- monoclinic CaTi3(BO3)4 (space group C2): r²SCAN+U shifted to the HSE06 gap 589 nm refractive index for polarization 45° off the c-axis 1.72, refractive index for 589 nm light polarised parallel to the b-axis 1.87, RI at 589 nm (vibration direction 22° from a) 1.91
- CsCuCl6 (space group P-1): r²SCAN+rVV10 shifted to the HSE06 gap n (λ = 589 nm, E at 18° to b) 1.64, RI at 589 nm (vibration direction 50° from a) 2.14, 589 nm refractive index for polarization 38° off the c-axis 2.39
- KCe2CuS4 (space group Cmcm): r²SCAN shifted to the HSE06 gap a-axis refractive index at 589 nm 2.34, refractive index for 589 nm light polarised parallel to the b-axis 2.31, RI at 589 nm (along c) 2.44
- rhombohedral DyHBr2 (space group R3m): r²SCAN+rVV10 shifted to the HSE06 gap ordinary refractive index at 589 nm 2.18, RI at 589 nm (along c) 2.09
- C22H32N6O6 (space group P-1): r²SCAN+rVV10 shifted to the HSE06 gap 589 nm refractive index for polarization 39° off the c-axis 1.53, n (λ = 589 nm, E at 27° to b) 1.79, RI at 589 nm (vibration direction 44° from a) 1.85
- monoclinic C18H8F2S2 (space group P2_1/c): r²SCAN+rVV10 shifted to the HSE06 gap refractive index for 589 nm light polarised parallel to the b-axis 1.84, RI at 589 nm (vibration direction 22° from a) 2.19, 589 nm refractive index for polarization 24° off the c-axis 2.42
- tetragonal PuP2S6 (space group P4_2/m): r²SCAN+rVV10 shifted to the HSE06 gap ordinary refractive index at 589 nm 2.09, RI at 589 nm (along c) 2.77
- orthorhombic Ce2OS2 (space group Pnma): r²SCAN shifted to the HSE06 gap a-axis refractive index at 589 nm 2.27, refractive index for 589 nm light polarised parallel to the b-axis 2.36, RI at 589 nm (along c) 2.42